Task: estimate the SCAN+rVV10 result for a neutral tin vacancy (V_Sn) in In9GaSn2 [P4/mmm] (pure-element reservoirs, 24-atom supercell) (remark: doubtful: it includes the strain energy of another functional's geometry).
Answer: formation energy 0.15 eV

Task: estimate the PBEsol result for a neutral cobalt-on-germanium antisite (Co_Ge) in melilite-type Ba2CoGe2O7 (pure-element reservoirs, 24-atom supercell).
Answer: formation energy 2.57 eV

Task: estimate the r2SCAN+D3(BJ) result for a neutral sulfur vacancy (V_S) in RbAuCdS2 [Pcca] (pure-element reservoirs, 40-atom supercell).
Answer: formation energy 2.28 eV

Task: estimate the r2SCAN+D3(BJ)-ATM result for a neutral S vacancy (site 2 of 2) in a sheet of ZrS2Br2 (30-atom cell, from the pure elements) (remark: doubtful: it includes the strain energy of another functional's geometry).
Answer: formation energy 0.43 eV

Q: What does PBEsol give for a neutral oxygen vacancy (V_O) (site 2 of 3) in NbTi3O8 [Immm] (pure-element reservoirs, 36-atom supercell)?
A: The formation energy is 5.38 eV.

Task: estimate the rMS-RPBEl result for a neutral ruthenium vacancy (V_Ru) (12-fold site) in Ru2Si [C2/m] (36-atom supercell, Si-rich conditions) (remark: doubtful: it includes the strain energy of another functional's geometry).
Answer: formation energy 2.10 eV

Q: What does SCAN+rVV10 give for a neutral fluorine vacancy (V_F) (11-fold site) in Pb4F7I [Cmcm] (pure-element reservoirs, 24-atom supercell) (remark: doubtful: it includes the strain energy of another functional's geometry)?
A: The formation energy is 5.20 eV.

Task: estimate the r2SCAN result for a neutral magnesium vacancy (V_Mg) in MgRh2NiN [P4/mmm] (pure-element reservoirs, 30-atom supercell).
Answer: formation energy 2.54 eV

Task: estimate the SevenNet-0 (machine-learned potential) result for a neutral Si vacancy (site 3 of 11) in GeSi15 [Amm2] (32-atom cell, Si-rich).
Answer: formation energy 2.30 eV

Q: What does r2SCAN give for a neutral sulfur-on-tellurium antisite (S_Te) (next to 3 Bi) in Ge2Bi2STe4 [R3m] (pure-element reservoirs, 36-atom supercell) (remark: doubtful: it includes the strain energy of another functional's geometry)?
A: The formation energy is -0.18 eV.

Task: estimate the r2SCAN-L result for a neutral V-on-Al antisite in V4MoAl [P4/mmm] (24-atom cell, from the pure elements) (remark: doubtful: it includes the strain energy of another functional's geometry).
Answer: formation energy 0.59 eV

Q: What does r2SCAN+SOC give for a neutral indium vacancy (V_In) (12-fold site) in ScAuIn5 [P4/mmm] (pure-element reservoirs, 28-atom supercell) (remark: doubtful: it includes the strain energy of another functional's geometry)?
A: The formation energy is 0.05 eV.

Q: What does vdW-DF-cx give for a neutral Sb vacancy (next to 1 Ga and 3 In) in In3GaSb4 [Pmm2] (32-atom cell, from the pure elements) (remark: doubtful: it includes the strain energy of another functional's geometry)?
A: The formation energy is 2.06 eV.

Task: estimate the PBEsol result for a neutral niobium-on-gallium antisite (Nb_Ga) in Nb2GaN [P63/mmc] (pure-element reservoirs, 32-atom supercell).
Answer: formation energy 1.18 eV

Task: estimate the PBEsol result for a neutral tantalum vacancy (V_Ta) in TaIr3Al2 [P4/mmm] (pure-element reservoirs, 24-atom supercell).
Answer: formation energy 3.88 eV

Task: estimate the r2SCAN+D3(BJ) result for a neutral hydrogen vacancy (V_H) in CsHSe [R3m] (pure-element reservoirs, 36-atom supercell) (remark: doubtful: it includes the strain energy of another functional's geometry).
Answer: formation energy 1.26 eV

Task: estimate the PBEsol+D3 result for a neutral Cu interstitial in MgSn3Zn2O6 [Cm] (24-atom cell, from the pure elements) (remark: doubtful: it includes the strain energy of another functional's geometry).
Answer: formation energy 2.60 eV

Task: estimate the LDA result for a neutral molybdenum vacancy (V_Mo) in W3Mo [C2/m] (32-atom supercell, Mo-rich conditions) (remark: doubtful: it includes the strain energy of another functional's geometry).
Answer: formation energy 3.53 eV

Q: What does SevenNet-l3i5 (machine-learned potential) give for a neutral In interstitial in HfZr6In [P4/mmm] (32-atom cell, from the pure elements)?
A: The formation energy is 2.10 eV.

Task: estimate the r2SCAN+rVV10 result for a neutral gold vacancy (V_Au) (next to 8 Au and 4 Cu) in PdAu6Cu [P4/mmm] (pure-element reservoirs, 32-atom supercell).
Answer: formation energy 0.72 eV

Q: What does BLYP give for a neutral indium-on-tellurium antisite (In_Te) (next to 1 Ga and 5 In) in In5Ga3Te8 [I4/mmm] (pure-element reservoirs, 32-atom supercell) (remark: doubtful: it includes the strain energy of another functional's geometry)?
A: The formation energy is 0.65 eV.

Q: What does GAM give for neutral interstitial antimony (Sb_i) in Ca2MgPd3Sb4 [P-4m2] (pure-element reservoirs, 30-atom supercell) (remark: doubtful: it includes the strain energy of another functional's geometry)?
A: The formation energy is 2.00 eV.

Task: estimate the MS-B86bl result for a neutral Pt vacancy in HfFe4Pt [F-43m] (24-atom cell, from the pure elements) (remark: doubtful: it includes the strain energy of another functional's geometry).
Answer: formation energy 4.27 eV

Task: estimate the r2SCAN result for a neutral Zr vacancy in Zr2NbCN2 [I4/mmm] (30-atom cell, from the pure elements).
Answer: formation energy 3.26 eV

Q: What does LDA give for a neutral Se vacancy (site 3 of 3) in a sheet of V2Se3 (30-atom cell, V-rich) (remark: doubtful: it includes the strain energy of another functional's geometry)?
A: The formation energy is 0.96 eV.

Task: estimate the PBEsol result for a neutral Zn-on-Ni antisite in NiZnGa [P42/mmc] (24-atom cell, from the pure elements).
Answer: formation energy 1.41 eV

Task: estimate the MACE-MPA-0 (machine-learned potential) result for a neutral Ge-on-Mo antisite (next to 2 V) in VMo5Ge2 [P-4m2] (32-atom cell, from the pure elements).
Answer: formation energy 1.31 eV

Task: estimate the PET-OMat-S (machine-learned potential) result for a neutral sulfur-on-tellurium antisite (S_Te) (site 2 of 3) in W2Mo2S5Te3 [P3m1] (pure-element reservoirs, 48-atom supercell) (remark: doubtful: it includes the strain energy of another functional's geometry).
Answer: formation energy -1.34 eV

Task: estimate the PBEsol result for a neutral yttrium vacancy (V_Y) (6-fold site) in YO [R-3m] (28-atom supercell, Y-rich conditions).
Answer: formation energy 5.39 eV

Task: estimate the HSE06 result for a neutral strontium vacancy (V_Sr) in SrCu4As2 [P42/mnm] (pure-element reservoirs, 28-atom supercell) (remark: doubtful: it includes the strain energy of another functional's geometry).
Answer: formation energy 3.61 eV

Q: What does r2SCAN give for a neutral Se vacancy (site 3 of 3) in Zn7Se6Te [Imm2] (28-atom cell, from the pure elements) (remark: doubtful: it includes the strain energy of another functional's geometry)?
A: The formation energy is 3.82 eV.

Q: What does PBEsol give for a neutral tungsten-on-platinum antisite (W_Pt) (site 2 of 5) in WPt14Pd [P4/mmm] (pure-element reservoirs, 32-atom supercell)?
A: The formation energy is -0.30 eV.